Task: estimate the HSE06 ΔSCF on r2SCAN+rVV10 geometries result for a surface Ga atom (bonded to 4 N; 0.8 Å below the surface's top heavy atom; one of 6 alike) of pristine GaN (10-10) facet (remark: its lab check passed, but had no case like this; its calibration, in a metal, may not carry over).
Answer: Ga 2p3/2 CEBE (vs. vacuum, calibrated to one measured line) 1121.18 eV

Task: estimate the HSE06 ΔSCF on r2SCAN+rVV10 geometries result for a Ga atom (bonded to 3 C, and to N of the surface) of intact adsorbed GaEt3 on amorphous Si3N4 with 4.3 NH2 and 4.3 NH per nm² (coverage 0.86 per nm²) (remark: its lab check passed, but had no case like this; one small patch, and a learned potential made the glass; the surface is metastable, as it has a lower form; its calibration, in a metal, may not carry over).
Answer: Ga 2p3/2 core-electron binding energy (CEBE) from the adsorbate-free substrate's vacuum level on a scale anchored to one measured line 1120.04 eV

Q: What does HSE06 ΔSCF on r2SCAN+rVV10 geometries give for a surface Ga atom (bonded to H and 3 O; 1.0 Å below the adsorbate-free surface's top heavy atom) beside reacted B2H6 (split into B2H5 (on O) and H (on Ga)) on non-crystalline InGaZnO<sub>4</sub> carrying 6.9 OH per nm² of surface (at a coverage of 0.86/nm²) (remark: its lab check passed, but had no case like this; one small patch, and a learned potential made the glass; the surface is metastable, as it has a lower form; its calibration, in a metal, may not carry over; other products may be lower)?
A: The Ga 2p3/2 core-electron binding energy (CEBE) from the adsorbate-free substrate's vacuum level on a scale anchored to one measured line is 1122.07 eV.

Task: estimate the r2SCAN ΔSCF on r2SCAN+rVV10 geometries result for a Ga atom (in ClGa; bonded to Cl, and to 2 Ru of the surface) of reacted GaCl3 (split into ClGa (on Ru) and 2 × Cl (on Al and Ru)) on bare RuAl(110) (coverage 1.00 per nm²) (remark: its lab check passed, but had no case like this; its calibration, in a metal, may not carry over; other products may be lower).
Answer: BE(Ga 2p3/2) relative to the Fermi edge with single-line experimental calibration 1116.45 eV

Q: What does HSE06 ΔSCF on r2SCAN+rVV10 geometries give for a surface Ga atom (bonded to 3 As, and to O of the adsorbate; 0.5 Å below the adsorbate-free surface's top heavy atom; one of 2 alike) beside reacted O3 (split into O2 (on As and Ga) and O (on Ga)) on pristine GaAs (110) facet (at a coverage of 0.74/nm²) (remark: its lab check passed, but had no case like this; its calibration, in a metal, may not carry over; other products may be lower)?
A: The Ga 2p3/2 core-electron binding energy (CEBE) from the adsorbate-free substrate's vacuum level on a scale anchored to one measured line is 1122.09 eV.

Q: What does r2SCAN ΔSCF on r2SCAN+rVV10 geometries give for a Ga atom (bonded to O and 2 C) of gaseous isopropoxodimethylgallium (GaMe2(OiPr)) (isolated, in vacuum) (remark: its lab check passed, but lacked some of these elements; its calibration, in a metal, may not carry over)?
A: The Ga 2p3/2 CEBE (vs. vacuum, calibrated to one measured line) is 1123.30 eV.

Q: What does PBEsol ΔSCF on r2SCAN+rVV10 geometries give for a Ga atom (bonded to 3 F) of gaseous gallium trifluoride (GaF3) (isolated, in vacuum) (remark: its lab check passed, but lacked some of these elements; its calibration, in a metal, may not carry over)?
A: The Ga 2p3/2 CEBE (vs. vacuum, calibrated to one measured line) is 1126.89 eV.

Task: estimate the HSE06 ΔSCF on r2SCAN+rVV10 geometries result for a Ga atom (in C2H6Ga; bonded to 2 C, and to O of the surface) of reacted GaMe3 (split into C2H6Ga (on O) and CH3 (on Si)) on amorphous SiO<sub>2</sub> with 4.1 Si-CH<sub>3</sub> groups/nm² (at a coverage of 0.69/nm²) (remark: its lab check passed, but had no case like this; one small patch, and a learned potential made the glass; its calibration, in a metal, may not carry over; other products may be lower).
Answer: Ga 2p3/2 core-electron binding energy (CEBE) from the adsorbate-free substrate's vacuum level on a scale anchored to one measured line 1123.21 eV